Calculated properties

* interstitial O near the interface of amorphous HfO2 on amorphous In2O3, 1.4 Å into the amorphous In2O3 from interface 1, bonded to 2 In + 1 O at charge +2, bonded to 4 In at charge -2: HSE06 (remark: one site in one model; shallow levels aren't counted; includes a wider rearrangement of the stack; the defect moves or rebonds away from this site; its depth differs with its charge) stable charge state at the VBM of amorphous In<sub>2</sub>O<sub>3</sub> 2 e, q(E<sub>F</sub> = E<sub>CBM</sub>), a-In<sub>2</sub>O<sub>3</sub> -2 e